BLYP+D3 run on trigonal InBaP [P3m1] finished: lowest ω_opt(Γ) (< 0 if imaginary) = 84.87 cm⁻¹
HSE06 run on orthorhombic Be2PN3 [Cmc21] finished: calculated Eg (direct) = 6.489 eV